DFT results

formula, space group, method, result
BaRh2B2, I4/mmm, DFT-r2SCAN, (ρλ)_max (worst transport axis) 45.2 ×10⁻¹⁶ Ω m²
Ag2SbTe, Amm2, DFT-r2SCAN, (ρλ)_max (worst transport axis) 37.8 ×10⁻¹⁶ Ω m²
Ca5Ag2N2, C2/m, r2SCAN+rVV10, (ρλ)_max (worst transport axis) 59.4 ×10⁻¹⁶ Ω m²
Ca5Bi2As2, Cmce, r2SCAN+rVV10, (ρλ)_max (worst transport axis) 84.5 ×10⁻¹⁶ Ω m²
Fe13O14, R-3, r2SCAN+U, (ρλ)_max (worst transport axis) 533 ×10⁻¹⁶ Ω m²; transport spin polarization 100 %
Y2Zn6Al, C2/m, DFT-r2SCAN, (ρλ)_max (worst transport axis) 15.9 ×10⁻¹⁶ Ω m²
Sc5GeTe4, I4/m, DFT-r2SCAN, (ρλ)_max (worst transport axis) 22.6 ×10⁻¹⁶ Ω m²
Ni2AsTe2, P63/mmc, r2SCAN+rVV10, (ρλ)_max (worst transport axis) 38.5 ×10⁻¹⁶ Ω m²
RhAu3Sn6, P21/c, DFT-r2SCAN, (ρλ)_max (worst transport axis) 24.5 ×10⁻¹⁶ Ω m²
NiSbP, P21/c, DFT-r2SCAN, (ρλ)_max (worst transport axis) 24.4 ×10⁻¹⁶ Ω m²
MnCr2SbO8, Cmmm, r2SCAN+U, (ρλ)_max (worst transport axis) 182 ×10⁻¹⁶ Ω m²; transport spin polarization 100 %
CoSn-type RhPb, -, DFT-r2SCAN, (ρλ)_max (worst transport axis) 49.7 ×10⁻¹⁶ Ω m²
BiSn4Se5, I4, r2SCAN+rVV10, (ρλ)_max (worst transport axis) 45.5 ×10⁻¹⁶ Ω m²
Cr2GaC, R-3m, DFT-r2SCAN, (ρλ)_max (worst transport axis) 47.6 ×10⁻¹⁶ Ω m²
Ti4V4Mo3, C2/m, DFT-r2SCAN, (ρλ)_max (worst transport axis) 31.8 ×10⁻¹⁶ Ω m²
Sr8Bi5S, I-4, r2SCAN+rVV10, (ρλ)_max (worst transport axis) 62.4 ×10⁻¹⁶ Ω m²
ordered TiIrCuGa0.5Al0.5, P-4m2, DFT-r2SCAN, (ρλ)_max (worst transport axis) 11.0 ×10⁻¹⁶ Ω m²
Sc3CuGa2, P4/mmm, DFT-r2SCAN, (ρλ)_max (worst transport axis) 20.2 ×10⁻¹⁶ Ω m²
SrAu4Al, Cmcm, DFT-r2SCAN, (ρλ)_max (worst transport axis) 26.8 ×10⁻¹⁶ Ω m²
Mg2CuAl, P4mm, DFT-r2SCAN, (ρλ)_max (worst transport axis) 9.47 ×10⁻¹⁶ Ω m²
V5CrGe2, P-4m2, DFT-r2SCAN, (ρλ)_max (worst transport axis) 18.6 ×10⁻¹⁶ Ω m²
Ba6Au5Sb, Immm, DFT-r2SCAN, (ρλ)_max (worst transport axis) 34.4 ×10⁻¹⁶ Ω m²
Rb3Ag2HgCl9, P-3m1, r2SCAN+rVV10, (ρλ)_max (worst transport axis) 50.3 ×10⁻¹⁶ Ω m²
La8IrIn2, C2/m, DFT-r2SCAN, (ρλ)_max (worst transport axis) 36.3 ×10⁻¹⁶ Ω m²